Ac$_{2}$HfN$_{2}$Se$_{2}$ (I4/mmm) by r2SCAN+rVV10 -> volume 21.2 Å³/atom